| Crystal | Space group | Case | Method | Remark | Formation energy from the elements [eV per atom] |
|---|---|---|---|---|---|
| Ga3P3H2 | R3m | 2D form, layer number N = 1 | PBE+D3(BJ) | - | -0.17 |
| Si3CGe2 | Imm2 | - | r²SCAN | doubtful: it includes the strain energy of another functional's geometry | 0.17 |